Crystal	Symmetry	Method	E<sub>form</sub> [eV atom⁻¹]
Cs2NaAs7	P21	r2SCAN+rVV10	-0.42
Li2NdGa	Fm-3m	DFT (r2SCAN)	-0.33
Be<sub>11</sub>CAs<sub>6</sub>	#146	r2SCAN+rVV10	-0.12
FePdF<sub>6</sub>	#148	DFT (r2SCAN)	-2.02
Na<sub>2</sub>MgGeS<sub>4</sub>	#82	DFT (r2SCAN)	-1.15
K2OsSnH6	Fm-3m	DFT (r2SCAN)	-0.01
ScCr<sub>3</sub>S<sub>6</sub>	#148	r2SCAN+rVV10	-1.33
Hg<sub>3</sub>S<sub>2</sub>I<sub>2</sub>	#199	HSE06+D3	-0.30